Calculated properties

When CaFe2P2 (I4/mmm, No. 139) is calculated with DFT-r2SCAN, the states at the Fermi level is 0.11 per eV per atom.